Within LDA, the (010) surface of InSbTe4 [C2/m] (6.5 Å film) is found to have an E_vac − E_VBM of 4.96 eV.
Within r2SCAN, the (11-20) SrPtTeO6 surface [P312] (5.2 Å film) is found to have an E_vac − E_VBM of 6.33 eV.
Experimentally, AlSb (phase not stated) has an ionisation energy of 5.22 eV (photothreshold). Within HSE06, the (100) aluminum antimonide surface [P4_2/mnm] (7.5 Å film) is found to have an E_vac − E_VBM of 4.94 eV.
Within MS2, the (001) YScN2 surface [I4_1/amd] (13.9 Å film) is found to have an E_vac − E_VBM of 3.32 eV.
A two-dimensional (2D) nanosheet of PbSnTe2 [Amm2] (2 layers) was studied in rev-vdW-DF2 (remark: doubtful), where its E_vac − E_VBM equals 4.12 eV.
A sheet of Sb2Se3 was studied in LDA, where its E_vac − E_VBM equals 5.06 eV.
Within AM05, the (11-20) Ca2AsI surface [R-3m] (10.8 Å film) is found to have an E_vac − E_VBM of 3.49 eV.
the (10-10) MgPdF6 surface [R-3] (4.3 Å film) was studied in r2SCAN, where its E_vac − E_VBM equals 8.65 eV.
the (100) bismuth phosphate surface [Cmcm] (7.0 Å film) was studied in PBEsol+D3(BJ), where its E_vac − E_VBM equals 6.19 eV.
the (100) Cd2SnSiP4 surface [I-4] (14.4 Å film) was studied in PBEsol, where its E_vac − E_VBM equals 5.00 eV.
the (110) lithium chloride surface [F-43m] (3.8 Å film) was studied in r2SCAN, where its E_vac − E_VBM equals 8.13 eV.
Within HSE06+D3(BJ), a two-dimensional (2D) nanosheet of ZrSn4S2Se8 [Cm] (2 layers) is found to have an E_vac − E_VBM of 6.44 eV.
Within r2SCAN, a (0001)-oriented film of Ba2NiF6 (about 9 Å thick (on the ordered crystal's own axes), with Pb for the outermost Ba) is found to have an E_vac − E_VBM of 6.05 eV.
Within HSE06, the (010) LiSeAsS surface [Cm] (7.9 Å film) is found to have an E_vac − E_VBM of 5.65 eV.
the (11-20) Ti3Pt2NiGe3 surface [P3m1] (8.2 Å film) was studied in LDA, where its E_vac − E_VBM equals 4.17 eV.
Within LDA, a two-dimensional (2D) nanosheet of Mg2NiBr6 [C2/m] (2 layers) is found to have an E_vac − E_VBM of 6.82 eV.
Within r2SCAN, a two-dimensional (2D) nanosheet of kaolinite H4Al2Si2O9 (2 layers) (remark: doubtful) is found to have an E_vac − E_VBM of 8.63 eV.
The (11-20) surface of SrMgSe2 [R-3m] (10.3 Å film) was studied in r²SCAN+SOC, where its E_vac − E_VBM equals 4.38 eV.
Within HSE06, the point defect Se_Br in a sheet of Sc2O2ClBr (1 in 4) (remark: doubtful) is found to have an E_vac − E_VBM of 7.46 eV.
Within HSE06, the (010) surface of NaLiTe [Pnma] (11.4 Å film) is found to have an E_vac − E_VBM of 5.13 eV.
The (11-20) surface of CdHg2Zn2S5 [R3m] (6.0 Å film) was studied in PBEsol, where its E_vac − E_VBM equals 5.90 eV.
Within HISS+SOC, the (11-20) ordered MgS0.5Te0.5 surface [R3m] (12.8 Å film) is found to have an E_vac − E_VBM of 6.17 eV.
Within BLYP, the (100) K2HgGeSe4 surface [I-42m] (4.0 Å film) is found to have an E_vac − E_VBM of 4.81 eV.
Within rev-vdW-DF2, a two-dimensional (2D) nanosheet of ordered Hf0.25Zr0.75Se2 [R-3m] (3 layers) is found to have an E_vac − E_VBM of 5.77 eV.